Simulation summary

BaSn2S2 [P-3m1]
functional: r²SCAN+rVV10
density: 4.24 g/cm³
energy above competing phases: 97 meV/atom
cohesive energy: 4.19 eV/atom
states at Fermi level: 0.02 per eV per atom

tetragonal SrBeSbF [No. 129]
functional: r²SCAN
density: 4.91 g/cm³
energy above competing phases: 29 meV/atom
cohesive energy: 4.13 eV/atom

LaMnAsO6 [P312]
functional: r²SCAN
shear modulus: 67 GPa
Young's modulus: 177 GPa

BaPbTi2O6 [I4mm]
functional: r²SCANh
volume: 12.9 Å³ per atom

tetragonal InAlSb2 [No. 122], carriers: electrons, per-atom: 0.1
functional: r²SCAN
remark: the doped crystal may be unstable
superconducting temperature with 0.1 electrons per atom in r2SCAN: 3.9 K
superconducting temperature by anisotropic theory with 0.1 electrons per atom in r2SCAN: 4.2 K
electron-phonon coupling λ with 0.1 electrons per atom in r2SCAN: 0.79
logarithmic mean energy of the phonons that couple with 0.1 electrons per atom in r2SCAN: 8.0 meV

chalcopyrite ZnSnN2
functional: r²SCAN+rVV10
energy of formation: -0.14 eV per atom

monoclinic HfZrCu [No. 12]
functional: r²SCAN
net moment: 0.00 μB per atom

orthorhombic LaSi3N5 [No. 19]
functional: fully quasi-harmonic phonons in HSE06 (with r²SCAN's k-mesh correction)
mean linear thermal expansion at 300 K in the full quasi-harmonic approximation by HSE06: 3.9 10⁻⁶/K